Simulation summary

harmonic transition-state theory on RPBE//rev-vdW-DF2 gives the reaction CCHCH2CCCH2CH2CO* → CCHCHCCCH2CH2CO* + H* on Ru(0001) a log10 of the rate constant of the forward reaction in s⁻¹ at 200 °C of 7.6, a log10 of the rate constant of the forward reaction in s⁻¹ at 300 °C of 8.6, a log10 of the rate constant of the forward reaction in s⁻¹ at 400 °C of 9.3 and a lg(k_rev/s⁻¹) at 300 °C, site-normalised, unit coverages of 6.1.

harmonic transition-state theory on rev-vdW-DF2 gives the reaction Mo(N(CH3)2)4* → Mo(N(CH3)2)3* + N(CH3)2* on Mo(110) precovered with 4.6 O per nm² (supercell area of 1.75 nm²) (remark: this method missed its lab check on clean surfaces' barriers; the barrier may be too high, as the path starts above the reactants' lowest state; the saddle has no imaginary mode on a rigid slab; may be too fast, as any rise to the separated fragments isn't counted) a log10 of the rate constant of the forward reaction in s⁻¹ at 200 °C of 8.7, a log10 of the rate constant of the forward reaction in s⁻¹ at 300 °C of 9.3, a log10 of the rate constant of the forward reaction in s⁻¹ at 400 °C of 9.8 and a log10 of the reactive sticking coefficient at 300 °C, neglecting site blocking by the layer of 0.0.

harmonic transition-state theory on r2SCAN+rVV10//rev-vdW-DF2 predicts that the bond-breaking step CO2* → CO* + O* on oxygen-precovered rhodium (111), 9.9 O nm⁻² (supercell area of 1.01 nm²) (remark: the same calculation in rev-vdW-DF2 missed its lab check on clean surfaces' barriers; the layer rearranges into a higher form than its reference, and a lower one may exist; the search may have missed a lower arrangement of the layer; the slab's lower magnetic state isn't used) has a log10 of the rate constant of the forward reaction in s⁻¹ at 200 °C of -13.0, a log10 of the rate constant of the forward reaction in s⁻¹ at 300 °C of -8.9, a log10 of the rate constant of the forward reaction in s⁻¹ at 400 °C of -6.0, a lg(k_rev/s⁻¹) at 300 °C, site-normalised, unit coverages of 3.1 and a log10 of the reactive sticking coefficient at 300 °C, neglecting site blocking by the layer of -20.4.